- monoclinic SrZrSi2O7 [P21/c]: PBE0 magnetic moment 0.00 μB per atom
- hexagonal VWSe2S2 [P-6m2]: r²SCAN (remark: the magnetic order is undecided) magnetic moment 0.17 μB per atom
- tetragonal Ti4VSiSb2 [I4/mcm]: r²SCAN magnetic moment 0.00 μB per atom
- tetragonal Cu3InTe4 [P-4m2]: r²SCAN magnetic moment 0.00 μB per atom
- C2HN7O6 [P21/c]: r2SCAN+rVV10 magnetic moment 0.00 μB per atom
- monoclinic BaCuTe2 [P21/c]: r2SCAN+rVV10 magnetic moment 0.00 μB per atom
- tetragonal CaHg3Sn [I4mm]: r²SCAN magnetic moment 0.00 μB per atom
- orthorhombic CsTmCdTe3 [Cmcm]: HSE (remark: 4f moments left out) magnetic moment 0.00 μB per atom
- rhombohedral ZnSiBiSb [R3m]: GGA-PBEsol magnetic moment 0.00 μB per atom
- tavorite lithium vanadium fluorophosphate: HSE (remark: the magnetic order is undecided) magnetic moment 0.25 μB per atom
- orthorhombic BiAlO4 [Cmmm]: r²SCAN magnetic moment 0.00 μB per atom
- orthorhombic LuGaN2 [Pna21]: HSE magnetic moment 0.00 μB per atom
- La32N31S [Pm-3m]: r²SCAN magnetic moment 0.00 μB per atom
- 2H delafossite copper aluminum oxide: r²SCAN magnetic moment 0.00 μB per atom
- Heusler Ni2ZrIn: r²SCAN magnetic moment 0.00 μB per atom
- ZrMnSi [Pnma]: r²SCAN magnetic moment 0.00 μB per atom